## monoclinic BaSrTi2O6 (BST 50/50) (Cm)
MACE-MPA-0 (machine-learned potential) results
formation energy from the elements: -3.26 eV per atom

## orthorhombic LiFeH4 (lithium iron hydride) (Cmmm)
DFT-PBE results
formation energy from the elements: 0.07 eV per atom

## trigonal Ge1 O8 Si2 Ti1 (P3m1)
revTPSS results
remark: doubtful: it includes the strain energy of another functional's geometry
formation energy from the elements: -2.42 eV per atom

## Sc2AlN3 (P-3m1)
DFT (LDA) results
formation energy from the elements: -2.10 eV per atom

## hexagonal Zr2Nb3N5 (zirconium niobium nitride) (P-6m2)
PET-OMat-S (machine-learned potential) results
formation energy from the elements: -1.26 eV per atom

## trigonal intermetallic AgCu2In (P3m1)
DFT-r2SCAN results
remark: doubtful: it includes the strain energy of another functional's geometry
formation energy from the elements: 0.06 eV per atom

## MgCu2Te2 (P-4m2)
PET-OMAD-S (machine-learned potential) results
formation energy from the elements: -0.22 eV per atom

## Bi3AlO6 (Imm2)
r2SCAN+D3(BJ)-ATM results
remark: doubtful: it includes the strain energy of another functional's geometry
formation energy from the elements: -1.64 eV per atom

## rhodplumsite (Rh3Pb2S2)
SevenNet-l3i5 (machine-learned potential) results
formation energy from the elements: -0.38 eV per atom

## CdZnS2 (Ima2)
DFT (LDA) results
formation energy from the elements: -0.77 eV per atom

## Co2PF (R-3m)
DFT-PBEsol results
formation energy from the elements: -0.62 eV per atom

## monoclinic ordered TiSi0.5Ge0.5 (P2/m)
PET-OMat-S (machine-learned potential) results
formation energy from the elements: -0.50 eV per atom